{"formula": "amorphous C56Si38O6 at 2.287 g/cm³", "xc": "r2SCAN+rVV10", "remark": "a learned potential made the glass", "E [GPa]": 178, "average nearest-neighbor bond length [Å]": 1.813, "energy of formation [eV atom⁻¹]": 0.189, "p [GPa]": -4.7}
{"formula": "Si₀.₆₇N₀.₃₃:H glass (6 at.% H, density 2.345 g/cm³)", "xc": "r2SCAN+rVV10", "remark": "a learned potential made the glass", "E [GPa]": 135, "average coordination number": 3.60, "average nearest-neighbor bond length [Å]": 2.043, "energy of formation [eV atom⁻¹]": -0.395, "p [GPa]": -4.4}